Calculated properties

Within r2SCAN+rVV10, P21 Te2O5(100) on P41212 TeO2(100) is found to have an interfacial work of separation of 1.00 J m-2, a smallest cross-interface atomic separation of 1.94 Å and an interface dipole potential of 1.98 eV.

the trigonal Te(10-10)/cubic ZnS(110) interface was studied in r2SCAN+rVV10, where its interfacial work of separation equals 0.22 J m-2, its smallest cross-interface atomic separation equals 2.99 Å and its interface dipole potential equals -0.30 eV.

Within r2SCAN+rVV10, the trigonal Ti2O(01-11)/hexagonal GdInO3(11-20) interface (remark: this method failed a lab check: work of separation) is found to have an interfacial work of separation of 2.41 J m-2.

the In0.3125Ga0.6875As0.25P0.75–AlxGa1−xAs (x = 0.625) heterointerface on a (001) GaAs substrate was studied in HSE06+SOC, where its CBM of the second layer relative to the first layer equals 0.193 eV, its VBM of the first layer relative to the second layer equals 0.030 eV, its calculated energy gap of the first layer equals 1.732 eV and its calculated energy gap of the second layer equals 1.955 eV.

WSeTe on WTeSe was studied in r2SCAN+rVV10, where its areal binding energy equals 17.79 meV/Å^2, its d_int equals 3.721 Å and its interface dipole energy equals -0.095 eV.

F-43m SiC(100) on Fm-3m NiO(100) was studied in r2SCAN+rVV10 with HSE06 band edges, where its VBM of the film relative to the substrate equals 1.24 eV and its CBM of the film relative to the substrate equals -1.17 eV.

Within dielectric-dependent PBE0, an a-Ta0.6Si0.4O2.3 gate dielectric on Si (remark: a learned potential made the glass; this method failed its lab check) is found to have a calculated E_g (insulator) of 6.380 eV.

the monoclinic ZrO2(110)/hexagonal Ti(10-10) interface, which rearranged was studied in r2SCAN+rVV10 (remark: this method missed its lab check), where its film electronic permittivity (out-of-plane) equals 5.01.

Ge(111) with a ZrBi overlayer was studied in r2SCAN meta-GGA, where its energy per unit interface area equals 0.25 J m-2.

Within r2SCAN+rVV10, the pyrochlore-type La2Zr2O7(110)/cubic ScAuSn(110) interface is found to have an interfacial work of separation of 1.43 J m-2, a smallest cross-interface atomic separation of 1.95 Å and an interface dipole potential of -1.79 eV.

Within r2SCAN with HSE06 band edges, the a-ZrO2/largely disordered AlCd interface (remark: a learned potential made the glass; doubtful) is found to have a p-SBH of 4.307 eV.

Within r2SCAN+rVV10, Pm-3m Cu3Au(111) on P-31c Ti6O(0001) is found to have an interfacial work of separation of 4.01 J m-2, a smallest cross-interface atomic separation of 2.51 Å and a contact potential of 0.47 eV.